Within r2SCAN, Li8Te3O in Pm-3m is found to have a V/N of 18.6 Å³ per atom.